Simulation summary

Task: estimate the r2SCAN result for Mn2Pd7Au2 [Imm2, #44].
Answer: plasma frequency 3.58 eV, root-mean-square Fermi velocity 4.90 ×10⁵ m/s, product of electrical resistivity ρ and carrier mean free path λ 20.2 ×10⁻¹⁶ Ω m², plasma frequency along the direction where it is lowest 3.35 eV, largest principal plasma frequency 3.84 eV and resistivity–mean free path product along the best axis 17.4 ×10⁻¹⁶ Ω m²